Calculations on a Ga atom (bonded to 4 O; 3.50 Å from the defect) at an O vacancy (charge 0; the missing O was bonded to 2 In and 1 Ga; nearest metals In at 1.7 Å, In at 1.8 Å, Ga at 2.4 Å, Ga at 3.5 Å and In at 3.7 Å) in a-InGaZnO4 obtained at a quenching rate of 270 K ps⁻¹ with HSE06 on r2SCAN geometries (remark: such values missed their lab check; a learned potential made the glass; includes a lasting rearrangement of the glass) yield a NQCC C_Q for Ga-71 of 24.3 MHz.